r²SCAN+rVV10 gives Ca4Rh5P5 in Cmcm a bulk modulus of 121 GPa.